Formula & Case & Method & Remark & Result \\
\hline
V_O filled by two H in amorphous In-Zn-O, In:Zn = 1:3 & 7 sampled electron trap sites, E_F at the CBM & HISS & a learned potential made the glass; not checked against measurements & proportion of sites with a stable charge of +2 100 % \\
V_O-2H complex in a-InGaZnO with In:Ga:Zn = 1:1:4 & 6 sampled electron trap sites, E_F at the CBM & HSE & a learned potential made the glass; not checked against measurements & proportion of sites with a stable charge of +2 100 % \\
V_O-2H complex in a-InGaZnO with In:Ga:Zn = 2:3:1 & 8 sampled electron trap sites, E_F at the CBM & HISS & a learned potential made the glass; not checked against measurements & proportion of sites with a stable charge of +2 62 %; proportion of sites with a stable charge of 0 38 % \\
missing oxygen atom in amorphous In-Ga-Zn oxide with In, Ga and Zn in the atomic ratio 4:1:1 & 23 sampled electron trap sites, E_F at the CBM & r²SCAN & a learned potential made the glass; not checked against measurements & proportion of sites with a stable charge of +2 100 % \\